Simulation summary

When Al(CH3)2Cl/Ir(111) (clean surface) (molecular adsorbate, areal density 0.98 nm⁻²) is calculated with r2SCAN+rVV10 (remark: this method missed its lab check; partly dissociated, with a bond stretched by over 18%; counts from the monomer, though the vapour can be largely dimers), the adsorption energy E_ads (negative = exothermic) is -2.44 eV.
We ran r²SCAN on an O atom (bonded to 2 In and 1 Ga; 3.07 Å from the defect) at an O vacancy (charge +2; the missing O was bonded to 3 In and 1 Ga; nearest metals In at 2.0 Å, In at 2.4 Å, In at 2.7 Å, Ga at 2.9 Å and In at 3.2 Å) in amorphous indium gallium zinc oxide with an atomic ratio of In:Ga:Zn = 4:2:3 (remark: not checked against measurements; a learned potential made the glass; without the cell's charged background, about 0.2 eV higher per unit of positive charge; with the core hole its sign may differ) and found that its initial-state ΔBE(O 1s) vs. the O mean in the defect-free film is -0.58 eV and its O 1s binding energy shift in the initial-state approximation, relative to the same atom without the defect is 0.04 eV.
When MoO2Cl2 adsorbed on a full inhibitor layer of butanethiol (bound by BuSH + OH* → C4H9S* + H2O; 3.0 per nm²) on hydroxylated (-111) surface of monoclinic ZrO2, with 4.5 bridging OH groups per nm² (1.33 nm² supercell, gas pressure 10 Pa) is calculated with transition-state theory on HSE06-D3(BJ)//r2SCAN+rVV10 (remark: not checked against measurements; with estimated vibrations), the log10 of the equilibrium fractional coverage of the molecular (non-dissociated) precursor state at 400 °C, ignoring its reactions is 0.0.
We ran ωB97X-D3(BJ) on gaseous Ti(OMe)4(OH2)⁻ (doublet, in loosely held pieces, anion of: aquatetramethoxotitanium) and found that its smallest Ti–O separation is 1.900 Å.